Computed values

1. half-Heusler TiCoAs (F-43m): DFT-LDA volume 14 Å³/atom
2. orthorhombic HgO, (001) biaxial strain, ε<sub>∥</sub> = +2%, ε<sub>⊥</sub> = 0: evGW0@r2SCAN calculated smallest direct gap 3.241 eV